low-density amorphous InGaZnO4 (5.24 g/cm³), Ga atom (bonded to 5 O at 1.83 to 2.15 Å), defect-free, quenched sample 7; r²SCAN with semicore states (remark: such values missed their lab check; a learned potential made the glass); ⁷¹Ga NMR quadrupolar coupling parameter C_Q -14.2 MHz
amorphous Ga2O3 (a-Ga2O3), Ga atom (bonded to 6 O; 3.27 Å from the defect) at an O vacancy holding two H (charge +2; as one H on metal and a hydroxyl; the missing O was bonded to 3 Ga; nearest metals Ga at 1.8 Å, Ga at 1.8 Å, Ga at 2.6 Å, Ga at 3.1 Å and Ga at 3.5 Å); LAK on r²SCAN geometries (remark: such values missed their lab check; a learned potential made the glass); ⁷¹Ga NMR quadrupolar coupling parameter C_Q 7.3 MHz
a-InGaZnO (In:Ga:Zn = 4:2:3), Ga atom (bonded to 4 O; 2.82 Å from the defect) at interstitial H (charge +1; as a hydroxyl; nearest metals Ga at 2.3 Å, Zn at 2.4 Å, Ga at 2.8 Å, In at 3.1 Å and Zn at 3.2 Å); LAK on r²SCAN geometries (remark: such values missed their lab check; a learned potential made the glass); ⁷¹Ga NMR quadrupolar coupling parameter C_Q 18.1 MHz
a-InGaZnO (In:Ga:Zn = 1:4:1), Ga atom (bonded to 4 O; 3.79 Å from the defect) at an O vacancy (charge +2; the missing O was bonded to 3 Ga; nearest metals Ga at 2.0 Å, Ga at 2.1 Å, Ga at 2.2 Å, Ga at 2.9 Å and Ga at 3.5 Å); HSE06 on r²SCAN geometries (remark: such values missed their lab check; a learned potential made the glass; includes a lasting rearrangement of the glass; the sign means little, as η is near 1); ⁷¹Ga NMR quadrupolar coupling parameter C_Q 14.7 MHz
a-InGaZnO (In:Ga:Zn = 1:2:1), Ga atom (bonded to 4 O; 3.67 Å from the defect) at an O vacancy (charge 0; the missing O was bonded to 2 Ga and 1 Zn; nearest metals Zn at 1.6 Å, Ga at 1.6 Å, Ga at 1.6 Å, Ga at 3.1 Å and Ga at 3.3 Å); LAK on r²SCAN geometries (remark: such values missed their lab check; a learned potential made the glass; the sign means little, as η is near 1); ⁷¹Ga NMR quadrupolar coupling parameter C_Q 21.6 MHz